DFT results

Q: What does PBE give for triclinic GaAl3B2As6 (space group #1)?
A: The computed band gap is 0.61 eV.

Q: What does B3LYP give for an In-on-Ge substitution in trigonal GeSi11 (space group #156) (1 in every 4 substituted) (remark: doubtful)?
A: The net spin moment of the cell is 0.000 μB and the largest spin moment on one atom is 0.000 μB.

Q: What does r2SCAN+D3(BJ) give for a nanosheet of monoclinic HfSSe (space group #12) (N = 3 layers)?
A: The electron effective mass is 0.37 electron masses.

Task: estimate the PET-OMAD-S (machine-learned potential) result for InGaP2 (space group Cm).
Answer: volume 22.6 Å³ per atom

Q: What does PW91 give for a (11-20) slab of rhombohedral Hg2PBr (space group #160) (8.7 Å thick layer) (remark: doubtful: it includes the strain energy of another functional's geometry)?
A: The surface energy is 0.03 J/m².

Q: What does PBEsol give for tetragonal Ga4Ta3NbO16 (space group #121)?
A: The bulk modulus is 183 GPa.

Task: estimate the PBEsol result for a (100) slab of orthorhombic GaAlN2 (space group #31) (4.7 Å thick layer).
Answer: surface energy 2.24 J/m²

Q: What does PBE give for half-Heusler HfNiSn (space group #216)?
A: The formation energy is -0.63 eV per atom.

Task: estimate the PW91 result for a (110) slab of cubic HgTe (space group #216) (6.9 Å thick layer).
Answer: electron affinity 4.00 eV
As measured, HgTe (F-43m) has an electron affinity of 5.5 eV.

Q: What does PBE give for an As-on-Ge substitution in orthorhombic GeSi3 (space group #42) (1 in every 8 substituted)?
A: The computed gap between filled and empty levels is 0.000 eV.

Task: estimate the PBE result for bcc In (remark: doubtful).
Answer: density of states within about 0.4 eV of the Fermi level 0.521 states/eV per atom

Q: What does PBE give for LaSi2TaO8 (space group I-4m2)?
A: The static dielectric constant is 16.9.